Computed values

r²SCAN+rVV10 run on amorphous Si₃N₄ with 4.3×10¹⁴ cm⁻² NH₂ and 4.3×10¹⁴ cm⁻² NH, reaction N-[C4H8O]* + Hf(OtBu)4 → N-Hf(OtBu)3* + [C4H8O]OtBu* (Hf(OtBu)4 = tetrakis(tert-butoxo)hafnium) at a full inhibitor layer of butanal (bound by butanal → C4H8O*; 0.9 per nm²), 1.16 nm² supercell (remark: an unconfirmed saddle; one patch of a glass that a learned potential made; the slab has a lower form) finished: net Bader charge of the reacting N atom at the TS = -1.78 e, net Bader charge of the reacting C atom at the TS = 0.88 e, net Bader charge of the reacting Hf atom at the TS = 2.68 e, net Bader charge of the reacting O atom at the TS = -1.22 e